GeC [Imm2]
functional: SOGGA
density of states within about 0.2 eV of the Fermi energy: 0.257 states/eV per atom

monoclinic Cr2Rh2CoNi intermetallic [Pm, no. 6]
functional: r2SCAN
density of states within about 0.2 eV of the Fermi energy: 1.074 states/eV per atom

tetragonal SmSc2O4Cl [P4/mmm, no. 123]
functional: HSE06
density of states within about 0.2 eV of the Fermi energy: 0.256 states/eV per atom
electron spin polarization in an energy window around EF: 100 %
highest spin magnetic moment among all atomic sites: 4.956 Bohr magnetons

WCoFe6 [Fmmm]
functional: HSE06
remark: doubtful: it relaxed to a cell whose proportions differ from the given one's by over 8%
density of states within about 0.2 eV of the Fermi energy: 0.382 states/eV per atom
electron spin polarization in an energy window around EF: -30.28 %
highest spin magnetic moment among all atomic sites: 3.173 Bohr magnetons

hexagonal Ti4AlC2Te [P-6m2, no. 187]
functional: WC
density of states within about 0.2 eV of the Fermi energy: 0.323 states/eV per atom

VOCl, sheet
functional: WC
density of states within about 0.2 eV of the Fermi energy: 0.891 states/eV per atom
electron spin polarization in an energy window around EF: 100 %
highest spin magnetic moment among all atomic sites: 1.510 Bohr magnetons

TiMn4In [F-43m]
functional: AM05
remark: doubtful
density of states within about 0.2 eV of the Fermi energy: 1.535 states/eV per atom
electron spin polarization in an energy window around EF: -24.26 %
highest spin magnetic moment among all atomic sites: 2.466 Bohr magnetons

tetragonal Ti4Mn3Pd intermetallic [P4/mmm, no. 123], uniaxial strain ε = -1.6% along [110]
functional: r2SCAN
remark: doubtful
density of states within about 0.2 eV of the Fermi energy: 0.677 states/eV per atom
electron spin polarization in an energy window around EF: -51.23 %
highest spin magnetic moment among all atomic sites: 2.239 Bohr magnetons
strain-induced change in total energy: 2.153 meV per atom
σ (uniaxial, tension positive): -3.017 GPa

Ti2GaC [R3m]
functional: rev-vdW-DF2
density of states within about 0.2 eV of the Fermi energy: 0.338 states/eV per atom
avg. Fermi velocity vF: 4.223 10⁵ m/s

PdIn [Pm-3m], +3% biaxial strain in the (111) plane
functional: vdW-DF-cx
density of states within about 0.2 eV of the Fermi energy: 0.371 states/eV per atom
average of the two in-plane principal stresses (tension taken as positive): 5.432 GPa

tetragonal Mg3LaSc2 intermetallic [P4/mmm, no. 123]
functional: PBEsol
density of states within about 0.2 eV of the Fermi energy: 1.049 states/eV per atom
arithmetic mean of the Voigt and Reuss shear moduli: 22.95 GPa
Young's modulus E in the Hill approximation: 58.75 GPa
elastic stiffness coefficient c11: 57.59 GPa
elastic stiffness coefficient c12: 35.35 GPa
elastic stiffness coefficient c13: 40.22 GPa

monoclinic copper gallium telluride (CuGaTe2) [Pm, no. 6], +0.8% biaxial strain parallel to (001)
functional: LDA
density of states within about 0.2 eV of the Fermi energy: 0.048 states/eV per atom

β1-Cu3Al [Fm-3m, no. 225], +1.5% biaxial strain parallel to (110)
functional: PBEsol
density of states within about 0.2 eV of the Fermi energy: 0.268 states/eV per atom
avg. Fermi velocity vF: 11.72 10⁵ m/s
strain-induced change in total energy: 4.714 meV per atom
average of the two in-plane principal stresses (tension taken as positive): 4.317 GPa

A15 Cr3Rh [Pm-3n], -0.5% biaxial strain in the (001) plane
functional: HISS
density of states within about 0.2 eV of the Fermi energy: 0.720 states/eV per atom
strain-induced change in total energy: 1.169 meV per atom
average of the two in-plane principal stresses (tension taken as positive): -3.141 GPa

orthorhombic Sr2PdPtAu2Al4 [Amm2, no. 38], fixed Ca2PdPtAu2Al4 cell
functional: mTASK
density of states within about 0.2 eV of the Fermi energy: 0.413 states/eV per atom

rhombohedral CsNaHgBi intermetallic [R3m, no. 160]
functional: optB86b-vdW
density of states within about 0.2 eV of the Fermi energy: 0.995 states/eV per atom
avg. Fermi velocity vF: 2.107 10⁵ m/s

W2Ta3Ni [P4/mmm], +6.75% shear strain between [001] and [100]
functional: HSE06
density of states within about 0.2 eV of the Fermi energy: 0.692 states/eV per atom
strain-induced change in total energy: 16.78 meV per atom
stress in shear: 4.980 GPa

tetragonal Ti2Ag intermetallic [I4/mmm, no. 139], uniaxial strain ε = -1.5% along [001]
functional: LDA
density of states within about 0.2 eV of the Fermi energy: 0.685 states/eV per atom
avg. Fermi velocity vF: 3.285 10⁵ m/s

cubic Mn2CuPb intermetallic [F-43m, no. 216]
functional: LDA
density of states within about 0.2 eV of the Fermi energy: 0.590 states/eV per atom
avg. Fermi velocity vF: 2.845 10⁵ m/s
electron spin polarization in an energy window around EF: 30.72 %
highest spin magnetic moment among all atomic sites: 3.293 Bohr magnetons

rhombohedral lithium iridium tin oxide (LiIrSn2O6) [R3, no. 146], fixed LiIrPb2O6 cell
functional: AM05
density of states within about 0.2 eV of the Fermi energy: 0.467 states/eV per atom

AuIn3Bi3 [Fmm2], on the lattice of CuIn3Bi3
functional: PBEsol
density of states within about 0.2 eV of the Fermi energy: 0.445 states/eV per atom

orthorhombic WTi2Al3 intermetallic [Amm2, no. 38], uniaxial strain ε = +1.2% along [001]
functional: SCAN+rVV10
density of states within about 0.2 eV of the Fermi energy: 0.642 states/eV per atom

trigonal TaMo2Si2C5 [P3m1, no. 156]
functional: PBEsol
density of states within about 0.2 eV of the Fermi energy: 0.458 states/eV per atom

orthorhombic Y4Co3Zn intermetallic [Pmm2, no. 25], -0.5% biaxial strain parallel to (010)
functional: PBEsol
density of states within about 0.2 eV of the Fermi energy: 1.057 states/eV per atom
electron spin polarization in an energy window around EF: -22.85 %
highest spin magnetic moment among all atomic sites: 0.745 Bohr magnetons
strain-induced change in total energy: 0.271 meV per atom
average of the two in-plane principal stresses (tension taken as positive): -0.341 GPa